First-principles data

According to r2SCAN ΔSCF on r2SCAN+rVV10 geometries, an F atom (in F2N; bonded to N; one of 2 alike) of reacted NF3 (split into F2N (on Si) and F (on Si)) on Si(111), with one H on each top Si atom (coverage 0.87 per nm²) (remark: other products may be lower; less sure, as electrons probably drifted into a level that the hole pulls down) has a F 1s BE (vs. E_vac of the adsorbate-free surface, one-point calibration to experiment) of 690.49 eV.
At the HSE06 ΔSCF on r2SCAN+rVV10 geometries level, a surface F atom (bonded to Hf; 0.5 Å below the adsorbate-free surface's top heavy atom) beside intact adsorbed acetic acid on monoclinic HfO₂ (1̄11) surface after fluorination (18.3 × 10¹⁴ F atoms/cm²) (coverage 0.76 per nm²) (remark: its lab check passed, but had no case like this; the surface is metastable, as it has a lower form; a bond of the surface opens) shows a F 1s BE (vs. E_vac of the adsorbate-free surface, one-point calibration to experiment) of 691.16 eV.
According to PBEsol ΔSCF on r2SCAN+rVV10 geometries, an F atom (in a molecule with no bond to the surface; bonded to H; accepting 2 H bonds from O, donating an H bond to O) of intact adsorbed HF on OH-terminated α-cristobalite SiO₂(101) bearing 4.9 single Si–OH groups per square nanometer (coverage 0.61 per nm²) (remark: its lab check passed, but had no case like this) has a F 1s BE (vs. E_vac of the adsorbate-free surface, one-point calibration to experiment) of 692.45 eV.
According to HSE06 ΔSCF on r2SCAN+rVV10 geometries, an F atom (bonded to Si; F-Si 1.60 Å; one of 3 alike) of intact adsorbed SiF4 on amorphous Si₃N₄ with NH₂ and NH surface densities of 4.3 and 4.3 nm⁻², respectively (coverage 0.86 per nm²) (remark: its lab check passed, but had no case like this; one small patch, and a learned potential made the glass; the surface is metastable, as it has a lower form; at best metastable, as a reacted form is lower) has a F 1s BE (vs. E_vac of the adsorbate-free surface, one-point calibration to experiment) of 690.45 eV.
According to RPBE ΔSCF on r2SCAN+rVV10 geometries, an F atom (in C4F6, which has no bond to the surface; bonded to C; F-C 1.34 Å; one of 4 alike) of reacted octafluorocyclobutane (split into C4F6 (with no bond to the surface) and 2 × F (on Si)) on pristine NiSi(010) in the Pnma setting with b as the smallest lattice parameter (coverage 0.89 per nm²) (remark: its lab check passed, but had no case like this; the thin slab distorts; the surface is metastable, as it has a lower form; other products may be lower; a charge-transfer final state, so the main line may lie higher) has a F 1s binding energy (referenced to the Fermi level, calibrated to one measured line) of 687.87 eV.
According to r2SCAN ΔSCF on r2SCAN+rVV10 geometries, an F atom (bonded to Si, and to Mo of the surface) of intact adsorbed SiF4 on Mo(110), with half a layer of O in threefold hollows (2×1) (coverage 0.89 per nm²) (remark: its lab check passed, but had no case like this; partly dissociated, with a bond stretched by over 18%; at best metastable, as a reacted form is lower) has a F 1s binding energy (referenced to the Fermi level, calibrated to one measured line) of 684.55 eV.
At the HSE06 ΔSCF on r2SCAN+rVV10 geometries level, an F atom (bonded to Al of the surface; 2.3 Å above the adsorbate-free surface's top heavy atom) of reacted WF6 (split into F4W (on Al and O) and 2 × F (on Al)) on clean (0001) face of Al₂O₃ in the alpha phase (coverage 0.73 per nm²) (remark: its lab check passed, but had no case like this; other products may be lower) shows a F 1s BE (vs. E_vac of the adsorbate-free surface, one-point calibration to experiment) of 689.26 eV.
At the r2SCAN ΔSCF on r2SCAN+rVV10 geometries level, an F atom (bonded to W, and to Al of the surface; F-W 2.18 Å, F-surface Al 1.86 Å; one of 2 alike) of intact adsorbed WF6 on bare (110) face of RuAl (coverage 1.00 per nm²) (remark: its lab check passed, but had no case like this; partly dissociated, with a bond stretched by over 18%; at best metastable, as a reacted form is lower) shows a F 1s binding energy (referenced to the Fermi level, calibrated to one measured line) of 684.55 eV.
According to PBEsol ΔSCF on r2SCAN+rVV10 geometries, an F atom (bonded to Mo; one of 3 alike) of intact adsorbed MoF6 on bare W(110) (coverage 0.88 per nm²) (remark: its lab check passed, but had no case like this; partly dissociated, with a bond stretched by over 18%; at best metastable, as a reacted form is lower) has a F 1s binding energy (referenced to the Fermi level, calibrated to one measured line) of 683.52 eV.
At the r2SCAN ΔSCF on r2SCAN+rVV10 geometries level, an F atom (in CF; bonded to C) of reacted CF2 (split into CF (on Ga and O) and F (on Ga and Zn)) on clean surface of InGaZnO₄ in the amorphous phase (coverage 0.86 per nm²) (remark: its lab check passed, but had no case like this; one small patch, and a learned potential made the glass; other products may be lower; less sure, as electrons probably drifted into a level that the hole pulls down) shows a F 1s BE (vs. E_vac of the adsorbate-free surface, one-point calibration to experiment) of 694.05 eV.
At the PBEsol ΔSCF on r2SCAN+rVV10 geometries level, an F atom (bonded to N; one of 3 alike) of intact adsorbed NF3 on Ru(0001)-(2×2) with 0.25 ML of O in hcp sites (coverage 0.99 per nm²) (remark: its lab check passed, but had no case like this; at best metastable, as a reacted form is lower) shows a F 1s binding energy (referenced to the Fermi level, calibrated to one measured line) of 686.14 eV.
According to RPBE ΔSCF on r2SCAN+rVV10 geometries, an F atom (bonded to Ge, and to Cu of the surface; F-Ge 1.82 Å, F-surface Cu 2.11 Å) of intact adsorbed GeF4 on bare Cu(111) (coverage 1.14 per nm²) (remark: its lab check passed, but had no case like this; at best metastable, as a reacted form is lower) has a F 1s binding energy (referenced to the Fermi level, calibrated to one measured line) of 683.82 eV.
At the r2SCAN ΔSCF on HSE06 geometries level, an added F atom (bonded to 1 Al at 1.74 Å; 1.5 Å into the amorphous Al2O3 from the interface) at an O vacancy with added 2 F (charge 0; 0.8 Å into the amorphous Al2O3 from the interface) in a stack of amorphous Al2O3 on bixbyite In2O3(001) (remark: atoms' shifts narrowly missed their lab check; one small model of the interface; includes a wider rearrangement of the stack) shows a core-level F 1s binding energy (from the valence band maximum of bixbyite In2O3, calibrated to one measured line) of 682.93 eV.
According to PBEsol ΔSCF on r2SCAN+rVV10 geometries, an F atom (bonded to Ti of the surface) of reacted F2 (split into 2 × F (on Ti)) on clean (101)-oriented anatase-type TiO₂ surface (coverage 0.86 per nm²) (remark: its lab check passed, but had no case like this; other products may be lower) has a F 1s BE (vs. E_vac of the adsorbate-free surface, one-point calibration to experiment) of 689.44 eV.
According to RPBE ΔSCF on r2SCAN+rVV10 geometries, an F atom (bonded to Mo; F-Mo 1.83 Å; one of 2 alike) of intact adsorbed MoF6 on clean (0001) surface of cobalt (coverage 1.19 per nm²) (remark: its lab check passed, but had no case like this; at best metastable, as a reacted form is lower; a charge-transfer final state, so the main line may lie higher) has a F 1s binding energy (referenced to the Fermi level, calibrated to one measured line) of 683.73 eV.
According to r2SCAN ΔSCF on r2SCAN+rVV10 geometries, an F atom (bonded to W; F-W 1.95 Å; one of 2 alike) of intact adsorbed WF6 on clean C54-TiSi₂(001) (coverage 0.64 per nm²) (remark: its lab check passed, but had no case like this; the thin slab distorts; the surface is metastable, as it has a lower form; at best metastable, as a reacted form is lower) has a F 1s binding energy (referenced to the Fermi level, calibrated to one measured line) of 683.41 eV.
According to r2SCAN ΔSCF on r2SCAN+rVV10 geometries, an F atom (bonded to Ti of the surface) of reacted hexafluoroacetylacetone (enol) (split into C5H2F5O2 (on Ti) and F (on Ti)) on bare (100) face of TiN (coverage 0.86 per nm²) (remark: its lab check passed, but had no case like this; other products may be lower) has a F 1s binding energy (referenced to the Fermi level, calibrated to one measured line) of 683.95 eV.
According to PBEsol ΔSCF on r2SCAN+rVV10 geometries, an F atom (bonded to Al of the surface) of reacted WF6 (split into F5W (on Al) and F (on Al)) on bare Al(111) (coverage 0.91 per nm²) (remark: its lab check passed, but had no case like this; other products may be lower) has a F 1s binding energy (referenced to the Fermi level, calibrated to one measured line) of 683.73 eV.
At the r2SCAN ΔSCF on r2SCAN+rVV10 geometries level, an F atom (in F3S; bonded to S; one of 3 alike) of reacted SF6 (split into F3S (on Ir) and 3 × F (on Ir)) on bare Ir(111) (coverage 0.98 per nm²) (remark: its lab check passed, but had no case like this; other products may be lower) shows a F 1s binding energy (referenced to the Fermi level, calibrated to one measured line) of 686.55 eV.
According to r2SCAN ΔSCF on r2SCAN+rVV10 geometries, an F atom (in C2F3O2; bonded to C; one of 2 alike) of reacted CF3COOH (split into C2F3O2 (on Zr) and H (on O)) on hydroxylated monoclinic ZrO₂ (1̄11) facet with 4.5 μ-OH groups per nm² (coverage 0.75 per nm²) (remark: its lab check passed, but had no case like this; other products may be lower) has a F 1s BE (vs. E_vac of the adsorbate-free surface, one-point calibration to experiment) of 693.53 eV.